HfO2 in Pca21, Na migration by the interstitial mechanism, polar orthorhombic, charge +1 by DFT-HSE06 (remark: 2 of the search's elastic bands or relaxations gave no result, which could hide a lower path) -> migration barrier E_m in the [0 0 1] direction 2.11 eV
Ge2HfO7Sr(100) surface in C2, #5, GeO-terminated, with O beneath by DFT-r2SCAN -> displacement of surface germanium atoms away from the middle of the slab -1.15 angstrom, displacement of surface oxygen atoms away from the middle of the slab -0.18 angstrom
calcium pyrovanadate in C2/m, #12, substitutional Si impurity at the vanadium site (Si_V) by r²SCAN with HSE06 band edges (remark: further charges may be stable) -> acceptor ionization energy (0/-1) 1.61 eV, (0/-1) charge transition level below the CBM 3.17 eV
Ag2Zr(SeO3)2F2 in Cmce, F vacancy, site 8f at 0 0.15 0.39, in equilibrium with the phases into which the crystal would decompose by r²SCAN with HSE06 band edges -> defect formation energy of the +1 charge state for E_F at the valence band edge -0.55 eV, defect formation energy of the 0 charge state for E_F at the valence band edge 2.33 eV, defect formation energy of the -1 charge state for E_F at the valence band edge 4.41 eV